DFT results

When CdSe (P6₃/m, no. 176) is calculated with r²SCAN+rVV10, the Cd root mean square displacement (1D RMSD) at 0 K is 0.052 Å and the Se root mean square displacement (1D RMSD) at 0 K is 0.051 Å. We ran r²SCAN+rVV10 on CrSe₃Sn (P2₁/m, no. 11) and found that its Cr root mean square displacement (1D RMSD) at 0 K is 0.043 Å, its Sn root mean square displacement (1D RMSD) at 0 K is 0.041 Å and its Se root mean square displacement (1D RMSD) at 0 K is 0.043 Å. We ran r2SCAN meta-GGA on B₂Co₃Ho (P6/mmm, no. 191) and found that its Ho root mean square displacement (1D RMSD) at 0 K is 0.031 Å, its Co root mean square displacement (1D RMSD) at 0 K is 0.037 Å and its B root mean square displacement (1D RMSD) at 0 K is 0.058 Å. When ZrPdSi (Pnma) is calculated with r2SCAN meta-GGA, the Zr root mean square displacement (1D RMSD) at 0 K is 0.034 Å, the Pd root mean square displacement (1D RMSD) at 0 K is 0.035 Å and the Si root mean square displacement (1D RMSD) at 0 K is 0.046 Å. When FeC4O4·2H2O (R-3) is calculated with r²SCAN+U+rVV10, the Fe root mean square displacement (1D RMSD) at 0 K is 0.046 Å, the H root mean square displacement (1D RMSD) at 0 K is 0.138 Å, the C root mean square displacement (1D RMSD) at 0 K is 0.062 Å and the O root mean square displacement (1D RMSD) at 0 K is 0.073 Å. We ran r2SCAN meta-GGA on CsCl-type MgPd (Pm-3m) and found that its Mg root mean square displacement (1D RMSD) at 0 K is 0.055 Å and its Pd root mean square displacement (1D RMSD) at 0 K is 0.040 Å. When CoPt7 (Fm-3m) is calculated with r2SCAN meta-GGA, the Co root mean square displacement (1D RMSD) at 0 K is 0.044 Å and the Pt root mean square displacement (1D RMSD) at 0 K is 0.029 Å. We ran r²SCAN+rVV10 on Al₂Mg₂S₃Te₂ (P3̄m1, no. 164) and found that its Mg root mean square displacement (1D RMSD) at 0 K is 0.064 Å, its Al root mean square displacement (1D RMSD) at 0 K is 0.053 Å, its Te root mean square displacement (1D RMSD) at 0 K is 0.039 Å and its S root mean square displacement (1D RMSD) at 0 K is 0.055 Å. We ran r²SCAN+rVV10 on AgCdInS₃ (Cm, no. 8) and found that its Ag root mean square displacement (1D RMSD) at 0 K is 0.059 Å, its Cd root mean square displacement (1D RMSD) at 0 K is 0.049 Å, its In root mean square displacement (1D RMSD) at 0 K is 0.044 Å and its S root mean square displacement (1D RMSD) at 0 K is 0.055 Å. We ran r²SCAN+rVV10 on AlLa₃MnSe₇ (P6₃, no. 173) and found that its La root mean square displacement (1D RMSD) at 0 K is 0.038 Å, its Mn root mean square displacement (1D RMSD) at 0 K is 0.051 Å, its Al root mean square displacement (1D RMSD) at 0 K is 0.051 Å and its Se root mean square displacement (1D RMSD) at 0 K is 0.043 Å. When FeInF6 (R-3) is calculated with r²SCAN+U, the Fe root mean square displacement (1D RMSD) at 0 K is 0.041 Å, the In root mean square displacement (1D RMSD) at 0 K is 0.036 Å and the F root mean square displacement (1D RMSD) at 0 K is 0.066 Å. We ran r2SCAN meta-GGA on BeF₄K₂ (Pnma, no. 62) and found that its K root mean square displacement (1D RMSD) at 0 K is 0.062 Å, its Be root mean square displacement (1D RMSD) at 0 K is 0.064 Å and its F root mean square displacement (1D RMSD) at 0 K is 0.074 Å. When La₂O₂Se (P6₃/mmc, no. 194) is calculated with r2SCAN meta-GGA, the La root mean square displacement (1D RMSD) at 0 K is 0.033 Å, the O root mean square displacement (1D RMSD) at 0 K is 0.059 Å and the Se root mean square displacement (1D RMSD) at 0 K is 0.042 Å. We ran r2SCAN meta-GGA on high-temperature B₃H₁₂Y and found that its Y root mean square displacement (1D RMSD) at 0 K is 0.041 Å, its B root mean square displacement (1D RMSD) at 0 K is 0.077 Å and its H root mean square displacement (1D RMSD) at 0 K is 0.149 Å. We ran r2SCAN meta-GGA on kotoite-type B₂Mg₃O₆ and found that its Mg root mean square displacement (1D RMSD) at 0 K is 0.050 Å, its B root mean square displacement (1D RMSD) at 0 K is 0.051 Å and its O root mean square displacement (1D RMSD) at 0 K is 0.052 Å. When strontianite (SrCO3) (Pnma) is calculated with r2SCAN meta-GGA, the Sr root mean square displacement (1D RMSD) at 0 K is 0.041 Å, the C root mean square displacement (1D RMSD) at 0 K is 0.052 Å and the O root mean square displacement (1D RMSD) at 0 K is 0.063 Å. When CsEuS₄Si (P2₁2₁2₁, no. 19) is calculated with r²SCAN+rVV10, the Cs root mean square displacement (1D RMSD) at 0 K is 0.052 Å, the Eu root mean square displacement (1D RMSD) at 0 K is 0.039 Å, the Si root mean square displacement (1D RMSD) at 0 K is 0.050 Å and the S root mean square displacement (1D RMSD) at 0 K is 0.056 Å. We ran r²SCAN+U on CrF₆Fe (R3̄, no. 148) and found that its Fe root mean square displacement (1D RMSD) at 0 K is 0.039 Å, its Cr root mean square displacement (1D RMSD) at 0 K is 0.038 Å and its F root mean square displacement (1D RMSD) at 0 K is 0.061 Å. When ZrCu2Zn (Fm-3m) is calculated with r2SCAN meta-GGA, the Zr root mean square displacement (1D RMSD) at 0 K is 0.038 Å, the Cu root mean square displacement (1D RMSD) at 0 K is 0.048 Å and the Zn root mean square displacement (1D RMSD) at 0 K is 0.044 Å. When Zr2Ni2InBi (I-42d) is calculated with r2SCAN meta-GGA, the Zr root mean square displacement (1D RMSD) at 0 K is 0.035 Å, the Ni root mean square displacement (1D RMSD) at 0 K is 0.040 Å, the In root mean square displacement (1D RMSD) at 0 K is 0.035 Å and the Bi root mean square displacement (1D RMSD) at 0 K is 0.029 Å. When Sr2MnTiO6 (P4/mmm) is calculated with r²SCAN+U, the Sr root mean square displacement (1D RMSD) at 0 K is 0.039 Å, the Mn root mean square displacement (1D RMSD) at 0 K is 0.034 Å, the Ti root mean square displacement (1D RMSD) at 0 K is 0.037 Å and the O root mean square displacement (1D RMSD) at 0 K is 0.058 Å. We ran r2SCAN meta-GGA on MnTa4S8 (P63/mmc) and found that its Mn root mean square displacement (1D RMSD) at 0 K is 0.047 Å, its Ta root mean square displacement (1D RMSD) at 0 K is 0.029 Å and its S root mean square displacement (1D RMSD) at 0 K is 0.045 Å. When Cs2Ga2As2O (C2/m) is calculated with r²SCAN+rVV10, the Cs root mean square displacement (1D RMSD) at 0 K is 0.046 Å, the Ga root mean square displacement (1D RMSD) at 0 K is 0.042 Å, the As root mean square displacement (1D RMSD) at 0 K is 0.043 Å and the O root mean square displacement (1D RMSD) at 0 K is 0.073 Å. We ran r²SCAN+rVV10 on CsCuS (Cmcm, no. 63) and found that its Cs root mean square displacement (1D RMSD) at 0 K is 0.052 Å, its Cu root mean square displacement (1D RMSD) at 0 K is 0.054 Å and its S root mean square displacement (1D RMSD) at 0 K is 0.064 Å.